Calculated properties

Q: What does rev-vdW-DF2//r2SCAN+rVV10 give for the reaction Ru(PhEt)* + H2 → RuH(PhEt)* + H* (with that H on an atom that held the fragment) on amorphous MoO3 with 4.1 OH per nm² (a model of molybdenum's native oxide), carrying the product of Ru(PhEt)(Et-chd) → Ru(PhEt)* + Et-chd (1.46 nm² cell) (remark: not checked against measurements; a lower path may exist; from a constrained structure, not a true saddle; one patch of a glass that a learned potential made; the precursor's own reaction is doubtful)?
A: The TS energy relative to separated reactants is 0.96 eV.

Q: What does transition-state theory on r2SCAN+rVV10 give for Mo(C6H6)2 adsorbed on Cu (111), bare (0.88 nm² cell) (remark: a structure isn't fully relaxed)?
A: The Arrhenius activation energy of molecular desorption at 250 °C is 0.98 eV, the lg(A/s⁻¹) for desorption of the undissociated molecule, T = 250 °C is 16.0, the log10(k_des/s⁻¹) for molecular desorption at 150 °C is 4.3, the log10(k_des/s⁻¹) for molecular desorption at 250 °C is 6.6, the log10(k_des/s⁻¹) for molecular desorption at 350 °C is 8.1 and the log10(k_des/s⁻¹) for molecular desorption at 450 °C is 9.1.

Task: estimate the r2SCAN+rVV10 result for the reaction [C2H5S]* + Ru(tmm)(CO)3 → [C2H5S]Ru(tmm)(CO)2* + CO (Ru(tmm)(CO)3 = tricarbonyl(trimethylenemethane)ruthenium) at a full inhibitor layer of diethyl sulfide (bound by Et2S → C2H5S* + C2H5*; 2.2 per nm²), less one molecule per cell, on TiN (100), bare (1.78 nm² cell) (remark: a spectator ligand has slipped on or left its metal; an unconfirmed saddle).
Answer: dTS(Ru–S), reacting atoms 2.47 Å and dTS(Ru–C), reacting atoms 2.77 Å

Task: estimate the ωB97M-V//r2SCAN+rVV10 result for the reaction O-H* + Cu(dmap)2 → O-Cu(dmap)* + Hdmap (Cu(dmap)2 = bis(1-dimethylamino-2-propoxo)copper) at a full inhibitor layer of (dimethylamino)trimethylsilane (bound by SiMe3(NMe2) + H* → SiC3H9* + C2H7N; 0.7 per nm²) on methylated amorphous SiO₂ with 2.8 Si-CH₃/nm² and 1.4 OH/nm² (model of SiOCH) (1.45 nm² cell) (remark: not checked against measurements; one patch of a glass that a learned potential made; the slab may have a lower form).
Answer: TS energy relative to separated reactants -0.45 eV, reaction barrier from the adsorbed state 0.55 eV, change in transition-state energy due to the inhibitor (inhibited − uninhibited, most favorable site on each) 0.69 eV, energy change of reaction from isolated reactants to adsorbed products -0.79 eV and reaction energy from the separated reactants to the separated products 0.54 eV

Q: What does r2SCAN+rVV10 give for an inhibitor layer of aniline (bound by aniline → C6H6N* + ½ H2) on Rh (111), bare (0.99 nm² cell) (remark: this method missed its lab check on layers' densities and losses)?
A: The saturation coverage, until sites run out or further molecules gain over 2.0 eV less than the first is 3.0 molecules per nm².

Q: What does HSE06-D3(BJ)//r2SCAN+rVV10 give for the reaction Mo(PhEt)2 → C16H19Mo* + H* (by C-H scission; Mo(PhEt)2 = bis(ethylbenzene)molybdenum) on w-CoO(0001) with a bridging OH density of 5.7 × 10¹⁴ cm⁻² (Co native oxide model) (1.40 nm² cell) (remark: r2SCAN+rVV10 missed its lab check on barriers; a lower path may exist; a spin crossing wasn't calculated; a structure isn't fully relaxed)?
A: The reaction barrier from the adsorbed state is 2.46 eV and the TS energy relative to separated reactants is 1.37 eV.

Q: What does rev-vdW-DF2//r2SCAN+rVV10 give for the reaction MoO2Cl2 → MoO2Cl* + Cl* at a full inhibitor layer of butyltrihydroxysilane (bound by Si(nBu)(OH)3 → SiC4H11O3* + ½ H2; 5.2 per nm²) on Mo (110), bare (1.54 nm² cell) (remark: not checked against measurements; the inhibitors move aside, over an unknown barrier; the reference layer relaxed to a lower form; the top may be a constrained point on the way into the layer)?
A: The TS energy relative to separated reactants is 1.69 eV.

Task: estimate the transition-state theory on HSE06-D3(BJ)//r2SCAN+rVV10 result for the reaction Ru(dmbd)(CO)3 → Ru(dmbd)(CO)2* + CO (Ru(dmbd)(CO)3 = tricarbonyl(2,3-dimethylbutadiene)ruthenium) on clean a-Al₂O₃ surface (1.11 nm² cell, gas at 10 Pa) (remark: r2SCAN+rVV10 missed its lab check on sticking probabilities; one patch of a glass that a learned potential made).
Answer: log₁₀ of the net reaction rate per surface site (s⁻¹) at 150 °C, side reactions ignored -3.3, log₁₀ of the net reaction rate per surface site (s⁻¹) at 250 °C, side reactions ignored -3.0, log₁₀ of the net reaction rate per surface site (s⁻¹) at 350 °C, side reactions ignored -2.8 and log₁₀ of the net reaction rate per surface site (s⁻¹) at 450 °C, side reactions ignored -2.7

Q: What does transition-state theory on ωB97M-V//r2SCAN+rVV10 give for the reaction Mo(CO)6 → Mo(CO)5* + CO on clean a-HfO₂ surface (1.19 nm² cell, gas at 10 Pa) (remark: r2SCAN+rVV10 missed its lab check on sticking probabilities; one patch of a glass that a learned potential made)?
A: The log₁₀ of the net reaction rate per surface site (s⁻¹) at 150 °C, side reactions ignored is 0.4, the log₁₀ of the net reaction rate per surface site (s⁻¹) at 250 °C, side reactions ignored is 0.3, the log₁₀ of the net reaction rate per surface site (s⁻¹) at 350 °C, side reactions ignored is 0.1 and the log₁₀ of the net reaction rate per surface site (s⁻¹) at 450 °C, side reactions ignored is 0.0.

Task: estimate the transition-state theory on rev-vdW-DF2//r2SCAN+rVV10 result for MoO2Cl2 adsorbed on a full inhibitor layer of aniline (bound by aniline → C6H6N* + ½ H2; 4.0 per nm²) on Ru(0001)-(2×2)-O (0.25 ML, hcp sites) (1.76 nm² cell) (remark: not checked against measurements; with estimated vibrations).
Answer: log10(k_des/s⁻¹) for molecular desorption at 250 °C 12.3

Task: estimate the transition-state theory on optB88-vdW//r2SCAN+rVV10 result for the reaction PH2(tBu) → PH(tBu)* + H* (PH2(tBu) = (tert-butyl)phosphine) on bare Ge(100) slab with buckled Ge–Ge dimers in p(2×2) periodicity (1.28 nm² cell, gas at 10 Pa) (remark: r2SCAN+rVV10 missed its lab check on sticking probabilities; a lower path may exist; the product can fall back, so it assumes a further step that takes 1 s).
Answer: log₁₀ of the net reaction rate per surface site (s⁻¹) at 150 °C, side reactions ignored 1.5, log₁₀ of the net reaction rate per surface site (s⁻¹) at 250 °C, side reactions ignored 0.2, log₁₀ of the net reaction rate per surface site (s⁻¹) at 350 °C, side reactions ignored -1.9 and log₁₀ of the net reaction rate per surface site (s⁻¹) at 450 °C, side reactions ignored -3.4

Q: What does rev-vdW-DF2//r2SCAN+rVV10 give for the reaction Hf(NMe2)4 → C8H23HfN4* + H* (by C-H scission; Hf(NMe2)4 = tetrakis(dimethylamido)hafnium) at a full inhibitor layer of ethanol (bound by EtOH → C2H5O* + H*; 5.1 per nm²), less one molecule per cell, on bare C54-TiSi2(001) (1.57 nm² cell) (remark: not checked against measurements; a product has no bond to the surface, and might desorb; the inhibitors move aside, over an unknown barrier; the slab has a lower form)?
A: The energy change of reaction from isolated reactants to adsorbed products is 1.09 eV.

Q: What does transition-state theory on rev-vdW-DF2//r2SCAN+rVV10 give for the reaction Ru(CO)3(tmm·H)* + H2 → RuH(CO)3(tmm·H)* + H* (with that H on an atom that held the fragment) on disordered RuO2 layer on Ru(0001), with 3.8 OH per nm² (a model of ruthenium's native oxide), carrying the product of O-H* + Ru(tmm)(CO)3 → O-Ru(CO)3(tmm·H)* (1.57 nm² cell, gas at 10 Pa) (remark: not checked against measurements; its electronic state is in doubt; one patch of a glass that a learned potential made; the product can fall back, so it assumes a further step that takes 1 s; the reference surface relaxed to a lower form; with estimated vibrations)?
A: The log₁₀ of the net reaction rate per surface site (s⁻¹) at 150 °C, side reactions ignored is -17.8, the log₁₀ of the net reaction rate per surface site (s⁻¹) at 250 °C, side reactions ignored is -16.5, the log₁₀ of the net reaction rate per surface site (s⁻¹) at 350 °C, side reactions ignored is -15.6 and the log₁₀ of the net reaction rate per surface site (s⁻¹) at 450 °C, side reactions ignored is -15.0.

Task: estimate the transition-state theory on rev-vdW-DF2//r2SCAN+rVV10 result for the reaction Ru(tmm)(CO)3 → Ru(tmm)(CO)2* + CO* (Ru(tmm)(CO)3 = tricarbonyl(trimethylenemethane)ruthenium) at a full inhibitor layer of 3-hexyne (bound by hexyne → C6H9* + ½ H2; 3.0 per nm²) on Pt (111), bare (1.67 nm² cell, gas at 10 Pa) (remark: not checked against measurements; a higher saddle may lie on the way; a surface atom is drawn up, over an unknown barrier; an unconfirmed saddle; the inhibitors move aside, over an unknown barrier; with estimated vibrations).
Answer: Arrhenius activation energy Ea with the adsorbed state as initial state, T = 250 °C 2.77 eV, decadic logarithm of the rate coefficient in s⁻¹ for reaction out of the adsorbed state at 250 °C -14.9, log10 of the backward rate constant (s⁻¹) at 250 °C 3.3 and log10 of the forward turnover frequency in s⁻¹ at 250 °C, neglecting the reverse reaction -24.2

Task: estimate the r2SCAN+rVV10 result for the reaction [C2H5S2]* + Ru(tmm)(CO)3 → [C2H5S2]Ru(tmm)(CO)2* + CO (Ru(tmm)(CO)3 = tricarbonyl(trimethylenemethane)ruthenium) at a full inhibitor layer of 1,2-ethanedithiol (bound by ethanedithiol + NH2* → C2H5S2* + NH3; 3.4 per nm²) on a-Si₃N₄ surface bearing 4.3 NH₂ groups and 4.3 NH groups per nm² (1.16 nm² cell) (remark: not checked against measurements; its edge-sharing tetrahedra may be unusually reactive; one patch of a glass that a learned potential made; the reference layer relaxed to a lower form; the slab has a lower form).
Answer: energy change of reaction from isolated reactants to adsorbed products 0.21 eV and reaction energy from the separated reactants to the separated products 0.43 eV

Q: What does rev-vdW-DF2//r2SCAN+rVV10 give for MoCl5 adsorbed on a full inhibitor layer of (dimethylamino)trimethylsilane (bound by SiMe3(NMe2) + H* → SiC3H9* + C2H7N; 2.8 per nm²) on (0001) facet of wurtzite-type ZnO bearing 5.6 bridging hydroxyl (OH) groups per square nanometer (1.44 nm² cell) (remark: not checked against measurements; the polar slab has an unscreened field)?
A: The molecular adsorption energy (negative if bound) is -0.44 eV.

Q: What does transition-state theory on optB88-vdW//r2SCAN+rVV10 give for the reaction MoCp2H2 → MoH(C5H5)2* + H* (MoCp2H2 = bis(cyclopentadienyl)dihydridomolybdenum) at a full inhibitor layer of aniline (bound by aniline → C6H6N* + ½ H2; 2.7 per nm²) on W (110), bare (1.48 nm² cell, gas at 10 Pa) (remark: not checked against measurements; a higher saddle may lie on the way; a spectator ligand has slipped on or left its metal; assumes that the H is carried off; from a constrained structure, not a true saddle; other bonds change too; the inhibitors move aside, over an unknown barrier; the top may be a constrained point on the way into the layer; with estimated vibrations)?
A: The log₁₀ of the net reaction rate per surface site (s⁻¹) at 150 °C, side reactions ignored is -5.0, the log₁₀ of the net reaction rate per surface site (s⁻¹) at 250 °C, side reactions ignored is -4.2 and the log₁₀ of the net reaction rate per surface site (s⁻¹) at 350 °C, side reactions ignored is -3.6.

Q: What does transition-state theory on r2SCAN+rVV10 give for the reaction Ru(dmbd)(CO)2* + H2 → Ru(dmbd)(CO)(H2)* + CO on Si(100)-(2×1), with one H on each dimer atom, carrying the product of Ru(dmbd)(CO)3 → Ru(dmbd)(CO)2* + CO (1.18 nm² cell, gas at 10 Pa) (remark: not checked against measurements; other bonds change too)?
A: The log₁₀ of the Arrhenius prefactor for the surface reaction starting from the adsorbed state, in s⁻¹, at 250 °C is 12.1 and the decadic logarithm of the rate coefficient in s⁻¹ for reaction out of the adsorbed state at 250 °C is -6.3.

Task: estimate the transition-state theory on rev-vdW-DF2//r2SCAN+rVV10 result for bis(ethylbenzene)molybdenum adsorbed on 4H-SiC(0001) surface with one OH group bonded to each topmost Si (0.98 nm² cell, gas at 10 Pa) (remark: not checked against measurements; an electron probably moves on adsorption; on the hexagonally stacked one of this polytype's two terraces).
Answer: log10 of the equilibrium site occupancy (fraction of sites) by the intact molecule at 250 °C, neglecting reactions -7.5

Task: estimate the r2SCAN+rVV10 result for tetrakis(dimethylamido)hafnium adsorbed on θ-TaN(0001) with a complete NH layer occupying the sites of the next N layer (0.89 nm² cell) (remark: a structure isn't fully relaxed).
Answer: change in the surface-normal dipole moment per cell on adsorption, positive if its positive end is on the vacuum side -0.01 e Å, adsorbate-induced work function shift 0.04 eV, zero-point energy correction to the adsorption energy 0.04 eV and harmonic-limit adsorption entropy at 250 °C, 1 bar -224 J/(mol K)

Q: What does transition-state theory on HSE06-D3(BJ)//r2SCAN+rVV10 give for the reaction MoH(C5H5)2* + H2 → MoH2(C5H5)* + CpH on Cu2O(100) with 5.6 bridging OH per nm² (a model of copper's native oxide), carrying the product of MoCp2H2 → MoH(C5H5)2* + H* (1.43 nm² cell, gas at 10 Pa) (remark: not checked against measurements)?
A: The Arrhenius activation energy Ea with the adsorbed state as initial state, T = 250 °C is 2.05 eV, the decadic logarithm of the rate coefficient in s⁻¹ for reaction out of the adsorbed state at 250 °C is -9.6, the log10 of the backward rate constant (s⁻¹) at 250 °C is 0.8, the Ea,des of the gaseous product at 250 °C (Arrhenius) is 0.82 eV, the lg(k_des/s⁻¹) for gaseous product desorption, T = 250 °C is 10.3 and the log10 of the probability of reaction per gas-surface collision at 250 °C is -21.7.

Task: estimate the transition-state theory on rev-vdW-DF2//r2SCAN+rVV10 result for the reaction Hf(NEtMe)4 → Hf(NEtMe)3* + NEtMe* (Hf(NEtMe)4 = tetrakis(ethylmethylamido)hafnium) on Co (0001), bare (1.47 nm² cell, gas at 10 Pa) (remark: this method missed its lab check on sticking probabilities; crowded by its periodic images; from a constrained structure, not a true saddle; with estimated vibrations).
Answer: log₁₀ of the net reaction rate per surface site (s⁻¹) at 150 °C, side reactions ignored 4.1, log₁₀ of the net reaction rate per surface site (s⁻¹) at 250 °C, side reactions ignored 4.1, log₁₀ of the net reaction rate per surface site (s⁻¹) at 350 °C, side reactions ignored 3.2 and log₁₀ of the net reaction rate per surface site (s⁻¹) at 450 °C, side reactions ignored 0.5

Q: What does optB88-vdW//r2SCAN+rVV10 give for the reaction Ge-H* + MoCl5 → Ge-MoCl4* + HCl on Si₀.₅Ge₀.₅(100):OH,H with OH on Si and H on Ge in each dimer, alternating sides along the row (1.22 nm² cell) (remark: r2SCAN+rVV10 missed its lab check on barriers; a higher saddle may lie on the way; an unconfirmed saddle; one random arrangement of the alloy)?
A: The reaction barrier from the adsorbed state is 0.90 eV and the TS energy relative to separated reactants is -0.79 eV.

Task: estimate the transition-state theory on r2SCAN+rVV10 result for the reaction Mo(CO)3(cht·H)* + H2 → MoH(CO)3(cht·H)* + H* (with that H on an atom that held the fragment) on Mo(cht)(CO)₃-dosed a-TiO₂, 4.1 OH/nm², i.e. O-H* + Mo(cht)(CO)₃ → O-Mo(CO)₃(cht·H)* (1.46 nm² cell, gas at 10 Pa) (remark: not checked against measurements; a higher saddle may lie on the way; one patch of a glass that a learned potential made; the product can fall back, so it assumes a further step that takes 1 s; with estimated vibrations).
Answer: log₁₀ of the net reaction rate per surface site (s⁻¹) at 150 °C, side reactions ignored -6.3, log₁₀ of the net reaction rate per surface site (s⁻¹) at 250 °C, side reactions ignored -6.2, log₁₀ of the net reaction rate per surface site (s⁻¹) at 350 °C, side reactions ignored -6.2 and log₁₀ of the net reaction rate per surface site (s⁻¹) at 450 °C, side reactions ignored -6.2

Task: estimate the transition-state theory on optB88-vdW//r2SCAN+rVV10 result for the reaction O-H* + MoO2Cl2 → O-MoOCl2(OH)* on GaN(0001) fully covered by OH and H₂O in a 3:1 ratio, one per top Ga site (1.05 nm² cell, gas at 10 Pa) (remark: r2SCAN+rVV10 missed its lab check on sticking probabilities; includes a rearrangement of the surface; other bonds change too; the polar slab has an unscreened field; the product can fall back, so it assumes a further step that takes 1 s; the slab has a lower form; with estimated vibrations).
Answer: log₁₀ of the net reaction rate per surface site (s⁻¹) at 150 °C, side reactions ignored -5.3, log₁₀ of the net reaction rate per surface site (s⁻¹) at 250 °C, side reactions ignored -7.2, log₁₀ of the net reaction rate per surface site (s⁻¹) at 350 °C, side reactions ignored -8.6 and log₁₀ of the net reaction rate per surface site (s⁻¹) at 450 °C, side reactions ignored -9.7